{"compound": "reaction Rh(hfac)(CO)2* → Rh(hfac)(CO)* + CO* on Rh(111) precovered with 4.5 C2H5 per nm²", "system": "1.57 nm² cell, hfac: hexafluoroacetylacetonate", "method": "harmonic transition-state theory on optB88-vdW//rev-vdW-DF2", "remark": "the same calculation in rev-vdW-DF2 missed its lab check on clean surfaces' barriers; may be too fast, as any rise to the separated fragments isn't counted", "log10 of the forward rate constant in s⁻¹ (200 °C)": 11.1, "log10 of the forward rate constant in s⁻¹ (300 °C)": 11.4, "log10 of the forward rate constant in s⁻¹ (400 °C)": 11.6, "log10 of the reaction probability per collision from the gas (300 °C, if the layer doesn't block it)": 0.0}
{"compound": "HCO(ads) → CH(ads) + O(ads) on Al-terminated Ni₂Al₃(101̄1)", "method": "harmonic transition-state theory on r²SCAN+rVV10//rev-vdW-DF2", "remark": "the same calculation in rev-vdW-DF2 missed its lab check on barriers", "log10 of the forward rate constant in s⁻¹ (200 °C)": 5.7, "log10 of the forward rate constant in s⁻¹ (300 °C)": 7.1, "log10 of the forward rate constant in s⁻¹ (400 °C)": 8.1, "log10 of the backward rate constant in s⁻¹ (300 °C, per site at unit coverages)": -12.8}
{"compound": "reaction Al(CH3CH(CH2)CH3)2Cl* → Al(CH3CH(CH2)CH3)Cl* + CH3CH(CH2)CH3* on Al/Cu-terminated θ-CuAl2(101)", "method": "harmonic transition-state theory on optB88-vdW//rev-vdW-DF2", "remark": "the same calculation in rev-vdW-DF2 missed its lab check on barriers", "log10 of the forward rate constant in s⁻¹ (200 °C)": 8.0, "log10 of the forward rate constant in s⁻¹ (300 °C)": 8.8, "log10 of the forward rate constant in s⁻¹ (400 °C)": 9.3, "log10 of the backward rate constant in s⁻¹ (300 °C, per site at unit coverages)": 8.3, "log10 of the reaction probability per collision from the gas (300 °C)": 0.0}
{"compound": "the reaction Ru(MeCp)2* → Ru(MeCp)* + (MeCp)* on Ru(0001) precovered with 10.1 H per nm²", "system": "1.59 nm² cell", "method": "harmonic transition-state theory on r²SCAN+rVV10//rev-vdW-DF2", "remark": "the same calculation in rev-vdW-DF2 missed its lab check on clean surfaces' barriers; the search may have missed a lower arrangement of the layer; DFT didn't follow the whole path; may be too fast, as any rise to the separated fragments isn't counted", "log10 of the forward rate constant in s⁻¹ (200 °C)": -2.4, "log10 of the forward rate constant in s⁻¹ (300 °C)": 0.2, "log10 of the forward rate constant in s⁻¹ (400 °C)": 2.1, "log10 of the reaction probability per collision from the gas (300 °C, if the layer doesn't block it)": -4.5}
{"compound": "surface step Co(CH₂CHCH₂)(CO)₃(ads) → Co(CH₂CHCH₂)(CO)₂(ads) + CO(ads) on Co/Si-terminated CoSi(100) with a preadsorbed Cl coverage of 6.4 nm⁻²", "system": "cell cross-section 1.56 nm^2", "method": "harmonic transition-state theory on r²SCAN+rVV10//rev-vdW-DF2", "remark": "the same calculation in rev-vdW-DF2 missed its lab check on clean surfaces' barriers; the surface itself rearranges; the energy of spin polarization is rev-vdW-DF2's; the layer rearranges into a higher form than its reference, and a lower one may exist; the barrier may be too high, as the path starts above the reactants' lowest state; the saddle has no imaginary mode on a rigid slab; the slab's lower magnetic state isn't used; may be too fast, as any rise to the separated fragments isn't counted", "log10 of the forward rate constant in s⁻¹ (200 °C)": 1.5, "log10 of the forward rate constant in s⁻¹ (300 °C)": 3.6, "log10 of the forward rate constant in s⁻¹ (400 °C)": 5.0}
{"compound": "reaction C2H6* → 2 CH3* on Al/Cu-terminated η2-CuAl(001) (axes b < c < a)", "method": "harmonic transition-state theory on rev-vdW-DF2", "remark": "this method missed its lab check on barriers", "log10 of the forward rate constant in s⁻¹ (200 °C)": -10.2, "log10 of the forward rate constant in s⁻¹ (300 °C)": -6.1, "log10 of the forward rate constant in s⁻¹ (400 °C)": -3.2, "log10 of the backward rate constant in s⁻¹ (300 °C, per site at unit coverages)": -10.8, "log10 of the reaction probability per collision from the gas (300 °C)": -18.0}
{"compound": "reaction CH₃OH* → CH₃* + OH* on Ir(111) precovered with 3.1 acac per nm²", "system": "1.61 nm² cell, acac: acetylacetonate", "method": "harmonic transition-state theory on RPBE//rev-vdW-DF2", "remark": "the layer has a lower arrangement that the search missed; the search may have missed a lower arrangement of the layer; only an estimate, as no saddle converged", "log10 of the forward rate constant in s⁻¹ (200 °C)": -15.3, "log10 of the forward rate constant in s⁻¹ (300 °C)": -10.7, "log10 of the forward rate constant in s⁻¹ (400 °C)": -7.5, "log10 of the reaction probability per collision from the gas (300 °C, if the layer doesn't block it)": -27.5}
{"compound": "reaction SiHCl3* → SiHCl2* + Cl* on Si-terminated CoSi2(111) precovered with 2.7 Me-amd per nm²", "system": "1.49 nm² cell, Me-amd: N,N'-dimethylacetamidinate", "method": "harmonic transition-state theory on optB88-vdW//rev-vdW-DF2", "remark": "the same calculation in rev-vdW-DF2 missed its lab check on clean surfaces' barriers; the layer has a lower arrangement that the search missed; the barrier may be too low, as DFT didn't follow the whole path", "log10 of the forward rate constant in s⁻¹ (200 °C)": 5.4, "log10 of the forward rate constant in s⁻¹ (300 °C)": 6.8, "log10 of the forward rate constant in s⁻¹ (400 °C)": 7.9, "log10 of the reaction probability per collision from the gas (300 °C, if the layer doesn't block it)": -4.5}